When an O atom (bonded to 3 Ga at 1.85 to 1.99 Å) in amorphous Ga2O3 (defect-free, quenched sample 2) is calculated with r²SCAN with semicore states (remark: such values missed their lab check; a learned potential made the glass), the ¹⁷O quadrupolar coupling constant C_Q is 5.08 MHz.

When single Co atom on freestanding pristine monolayer 1H-WS2 (as adsorbed, periodic sheet model with 81 atoms) is calculated with HSE06+rVV10 on r²SCAN+rVV10 geometries, the absolute HOMO level on the vacuum scale, atom side is -4.96 eV and the LUMO energy relative to the vacuum level on the atom's side is -3.65 eV.

We ran PBEsol + Boltzmann transport with a constant mean free path on Rh8Zn5B4 [Cmmm, #65] (after r2SCAN structural relaxation, unit cell with c < a < b) (remark: the same calculation in r2SCAN missed its lab check; so anisotropic that a polycrystal's value can lie far from the mean) and found that its 1/(e·abs(mean R_H)) at 295 K is 3.59 ×10²² cm⁻³ and its Hall mobility per nm of mean free path at 295 K is 0.922 cm²/Vs.

When an O atom (bonded to 2 In, 1 Ga and 1 Zn; 3.19 Å from the defect) at interstitial H (charge -1; as a hydroxyl; nearest metals Ga at 2.4 Å, Zn at 2.5 Å, In at 2.6 Å, Zn at 2.7 Å and Ga at 3.1 Å) in non-crystalline In–Ga–Zn oxide with [In]:[Ga]:[Zn] = 2:1:1 is calculated with DFT (r2SCAN) (remark: such values missed their lab check; a learned potential made the glass; metals trap two of the electrons, and in HSE06 such forms are almost never as stable as charge +1; includes a lasting rearrangement of the glass), the ¹⁷O quadrupolar coupling constant C_Q is 2.30 MHz and the asymmetry parameter η of the electric field gradient tensor is 0.71.

We ran PBEsol on HSE06 geometries on Nb_Si in silicon (charge -1, spin 1, about Td symmetry, nucleus: Si with 3 Si at 2.34 Å and 1 Nb at 2.50 Å, 2.5 Å from the atom with the most spin, mean of 4 alike) and found that its N↑ − N↓ in the atom's Voronoi cell is 0.052 electrons.

When the gas-phase dissociation AlH2(OiPr) → AlH(OiPr) + H is calculated with ωB97M-V//ωB97X-D3(BJ) (remark: not checked against measurements), the energy required to break the bond at T = 0 K is 3.65 eV.

When COS on an unpassivated Ge(100) wafer surface, p(2×2) with buckled dimers (intact molecule, surface coverage 0.78 nm^-2) is calculated with r²SCAN+rVV10 (remark: this method missed its lab check), the adsorption energy (negative if bound) is -1.10 eV.

When a C atom (bonded to 4 Si at 1.85 to 1.90 Å; 3.2 Å from the defect's centre; 1.4 Å into the 4H-SiC from the interface at the Si face (0001) of 4H-SiC) at Si on C's site (charge 0; 1.1 Å into the 4H-SiC from the interface at the Si face (0001) of 4H-SiC) in a stack of SiO2 on the polar faces of 4H-SiC is calculated with PBEsol ΔSCF on HSE06 geometries (remark: atoms' shifts narrowly missed their lab check; one small model of the interface), the C 1s core-level shift relative to the same atom in the defect-free structure is -0.08 eV, the C 1s core-level shift in the initial-state approximation, with respect to the same atom in the absence of the defect is -0.05 eV and the final-state term of ΔE_B(C 1s) relative to the same atom in the defect-free model is -0.03 eV.

When H3O⁺-assisted Si–O bond cleavage by HF in the low-k organosilicate cluster model Si(OSiH3)2(CH3)-OSiH3 in aqueous solution (adduct-free direct pathway, 1 M etchant as a preformed complex, 3 added explicit waters) is calculated with DLPNO-CCSD(T)/CBS//B3LYP-D4 plus ωB97M-V/SMD solvation (remark: this method missed its lab check), the reactant-complex free energy at 25 °C, referenced to the free reactants is 34.7 kJ mol⁻¹, the Gibbs energy of activation Δ‡G with respect to the separate reactants (Si-F forms as Si-O breaks, transfer of 3 H, T = 25 °C) is 91.7 kJ mol⁻¹ and the G_rel of the product complex (25 °C, reference: infinitely separated reactants) is 21.6 kJ mol⁻¹.

We ran DFT-PBEsol on the step along [010] on the Al-terminated (100) surface of ruthenium aluminide [Pm-3m, #221] (stepped (501) surface, 14.9 Å terraces separated by unreconstructed monolayer-high steps, edge termination favored by PBEsol at the middle of the chemical potential range, least coordinated site Al with 6 neighbors, 0.5 Al atoms per period above the bulk-plus-terrace count) and found that its E_step(unrelaxed) − E_step(relaxed) per step period is -119 meV, its additional missing neighbours per period along the step compared with the terraces (within 3.09 Å) is 6, its period along the step edge is 2.98 Å and its h_step is 2.98 Å.

When gaseous WH2 (name: tungsten dihydride) is calculated with ωB97M-V without VV10//ωB97X-D3(BJ) (remark: not checked against measurements), the mean static electronic polarizability volume α′ is 8.40 Å³.

We ran B3LYP-D4/C-PCM on the NbO(OH)2-NHNbO(OH)2 + OH⁻ reaction in water (Nb–N cleavage, cluster model of an oxidized Nb nitride surface) (extra explicit H2O: 3, etchant: 1 mol/L, reaction type: hydrolysis) (remark: this method missed its lab check; the metal has fewer neighbors than in many solids, so may react far more easily than its film; the metal may hold too few waters; ωB97M-V's barriers on metals are below measured ones; forms with a further bridge, which can be much lower, were left out) and found that its ΔG at 25 °C from the lower to the upper of the two points defining the ωB97M-V barrier is 45.4 kJ mol⁻¹.

We ran DFT (r2SCAN) on Si at the coincidence interface of Ru(0001) with β-Si3N4(0001) (most stable site, one solute atom per 1.58 nm², matched at 25:3 surface cells, rotated by 30°, Si3N4 strained by 2.6% and 2.6%) (remark: an idealized interface, with no sites tried inside the Si3N4) and found that its nearest Ru neighbor distance of the Si solute is 2.50 Å, its nearest N neighbor distance of the Si solute is 3.29 Å, its Si solute charge from Bader analysis is 0.44 e and its Voronoi volume V_V of solute Si is 14.8 Å³.

We ran DFT (r2SCAN) on Al substituting for Sc at the coincidence interface of Al3Sc(111) with N-terminated TiN(111) (one antisite atom per 0.87 nm², matched at 1:4 surface cells, rotated by 0°, TiN strained by -3.4% and -3.4%) (remark: not checked against measurements; an idealized interface, with no sites tried inside the TiN) and found that its minimum segregation energy over all sites, relative to a substitutional site in bulk Al3Sc (negative if bound) is -1.22 eV.

When the reaction cyclo[CH2CH2CH2CH2CH]* → cyclo[CH2CH2CH2CHCH]* + H* on Si-terminated Mo3Si(110) is calculated with rev-vdW-DF2 (remark: this method missed its lab check), the intrinsic activation energy of the surface step, from the adsorbed reactant is 1.11 eV.

We ran ωB97X-D3(BJ) on gaseous HfCl(NH2)2⁻ (singlet, anion of: diamidochlorohafnium) and found that its Hirshfeld charge on Hf is 0.00 e, its Hirshfeld charge on Cl is -0.38 e, its lowest net charge (Hirshfeld) on an individual amido ligand is -0.33 e and its highest Hirshfeld charge on an NH2 ligand is -0.30 e.

We ran ωB97M-V/SMD//B3LYP-D4 on splitting of Si(OH)2F–CH3 (a cluster mimicking low-k organosilica) at the Si–C bond by HF2⁻ under aqueous conditions (3 additional explicit water molecules, 1 M etchant, direct pathway without adduct formation) (remark: this method missed its lab check) and found that its gas-phase electronic contribution to the activation free energy at 25 °C is 44.5 kJ mol⁻¹, its solvation contribution to the Gibbs free energy of activation (implicit solvent, 25 °C) is 35.4 kJ mol⁻¹, its zero-point correction to the Gibbs free energy barrier at 25 °C is 7.9 kJ mol⁻¹, its finite-temperature enthalpy correction to the Gibbs free energy barrier (without ZPVE) at 25 °C is -1.7 kJ mol⁻¹ and its entropic barrier −TΔS‡ at 25 °C is 56.7 kJ mol⁻¹.

When orthorhombic antipolar ZrO2 (space group No. 61, Pbca) containing lutetium on 6.25% and tantalum on 6.25% of its cation sites (0 GPa, Zr28Lu2Ta2O64 quasirandom supercell, single configuration) is calculated with HSE06 on r²SCAN+rVV10 geometries (remark: not checked against measurements), the energy relative to the polar orthorhombic Pca2_1 phase is -7.8 meV per formula unit.

We ran r²SCAN-D4//ωB97X-D3(BJ) on the gas-phase ion-pair formation e⁻ + SeOCl2 → SeOCl⁺ + Cl⁻ + e⁻ (remark: not checked against measurements) and found that its thermochemical onset at 0 K is 8.27 eV.

When SiCl2N(CH3)2* dissociation into N(CH3)2* + SiCl2* on the silicon-terminated (210) surface of TiSi (b < c < a setting) is calculated with rev-vdW-DF2 (remark: not checked against measurements), the Δ_rE for separately adsorbed species is 0.37 eV.

When the removal of one surface atom as SiF4(g) on Si0.5Ge0.5(100)-(2×1), one H per dimer atom, with 4.9 HF nm⁻² adsorbed (1.23 nm² surface cell) is calculated with RPBE//r²SCAN+rVV10 (remark: not checked against measurements; a rebuilt layer, which a real surface needn't reach; an upper bound; one random arrangement of the alloy), the ΔE_rem (minimum over sites found, any ligands supplied by the surface) is 1.73 eV.

When MoH2(cyclo[CCHCHCHCH])Cp adsorbed on Mo(321) is calculated with rev-vdW-DF2 (remark: some starts fell apart, so it may be short-lived), the d_Mo–H of the adsorbed species is 1.94 Å.

We ran optB88-vdW//rev-vdW-DF2 on adsorbed HF on Ru(0001) (remark: the same calculation in rev-vdW-DF2 missed its lab check) and found that its adsorption energy E_ads (negative = bound) is -0.23 eV.

We ran HSE06 on r²SCAN geometries on an O atom (neighbours Zn at 1.92 Å (which has 4 O), In at 2.12 Å (6 O), In at 2.17 Å (6 O); 2.61 Å from the defect) at interstitial H (charge -1; as H on metal; nearest metals Zn at 1.7 Å, In at 1.7 Å, Zn at 2.5 Å, In at 3.1 Å and In at 3.3 Å) in non-crystalline In–Ga–Zn oxide with [In]:[Ga]:[Zn] = 5:1:3 (remark: such values missed their lab check; a learned potential made the glass; usually not the lowest form at this charge) and found that its ¹⁷O quadrupolar coupling constant C_Q is 4.84 MHz and its asymmetry parameter η of the electric field gradient tensor is 0.18.

We ran ωB97M-V//ωB97X-D3(BJ) on gaseous Ru(EtCp)Et (name: ethyl(ethylcyclopentadienyl)ruthenium) and found that its Ru-centred 4d character of the orbital holding the additional electron in the structurally relaxed anion is 58 %, its C-centred 2p character of the orbital holding the additional electron in the structurally relaxed anion is 28 %, its Ru-centred 5s character of the orbital holding the additional electron in the structurally relaxed anion is 5 %, its fraction of the relaxed anion's excess-electron orbital outside the occupied free-atom shells is 5 % and its r.m.s. radius of the attached electron's orbital in the geometry-optimised anion is 1.9 Å.

We ran hybrid DFT (HSE06) on Nb_Si in β-silicon nitride [P63/m, #176] (total magnetic moment 1 μB for q = -2 and 0 μB for q = -3) (remark: one charge is never the lowest (negative U); such energies were too low in their lab check) and found that its vertical defect-to-conduction-band transition energy, initial charge -3 is 1.99 eV and its E_em^vert (h⁺ capture, initial q = -3) is 3.77 eV.

We ran rev-vdW-DF2 on a 5-atom Ta cluster on the bare GaN(10-10) surface (lowest-lying isomer found, unreacted with the support) (remark: the same calculation in r2SCAN+rVV10 missed its lab check; a larger cell may hold a lower, longer shape; rests on an intact structure that is metastable against reacting with the surface) and found that its energy released per atom when isolated adatoms aggregate into the cluster (positive if exothermic) is 0.29 eV, its energy required to detach a single atom from the cluster onto the bare surface as an isolated adatom is 0.42 eV, its energy per metal atom referenced to the bulk phase of the metal is 1.69 eV, its energy released per atom on forming the adsorbed cluster from free gas-phase atoms (positive if exothermic) is 6.57 eV and its energy required to break up into separate 3- and 2-atom clusters on the surface is 2.27 eV.

When the C11b MoSi2(110) / one sheet of h-BN / C11b MoSi2(110) junction (listed from the bottom up, matched at 1:3:1 surface cells, strained by up to 2.2%, close-packed rows parallel, taking the sheet's zigzag rows) is calculated with r²SCAN+rVV10 (remark: an idealized interface), the net QTAIM charge per unit area of the lower MoSi2 is 0.8 e/nm², the net Bader charge per area of the h-BN is -1.5 e/nm² and the net Bader charge per area of the upper MoSi2 is 0.8 e/nm².

When the aqueous cleavage of the Si-O bond of SiF3-OB(OH)3⁻ (a cluster model of borosilicate glass) by HF with H3O⁺ (3 extra explicit H2O, [preassociated etchant] = 1 M, associative mechanism) is calculated with r²SCAN-D4/SMD//B3LYP-D4 (remark: this method missed its lab check; in ωB97M-V/SMD it lies below a neighboring minimum, so is no barrier from that side), the relative Gibbs energy of TS2 (hydrogen transfer, 25 °C, separated reactants as zero) is -36.9 kJ mol⁻¹.

When F_i in tungsten mononitride [Pm-3m, #221] (most stable configuration, F on the site of a displaced N atom, 4 W and 1 N neighboring F, host N left off lattice positions) is calculated with DFT (r2SCAN) (remark: rough, from a coarse k-mesh), the relaxation volume is 7.1 Å³.

When the removal of one surface atom as AlF3(g) on amorphous Al2O3 with F (rearranged, 1.8 HF adsorbed per nm²) (1.11 nm² surface cell) is calculated with rev-vdW-DF2//r²SCAN+rVV10 (remark: not checked against measurements; a rebuilt layer, which a real surface needn't reach; an upper bound; one patch of a glass that a learned potential made), the ΔE_rem (minimum over sites found, any ligands supplied by the surface) is 2.83 eV.

We ran ωB97X-D3(BJ) on the reaction ZrCl4(g) + SiH4(g) → Zr(SiH3)Cl3(g) + HCl(g) and found that its change in entropy from reactants to products at 298 K and 1 bar is 24.2 J/(mol K) and its ΔZPE of reaction is -4.8 kJ mol⁻¹.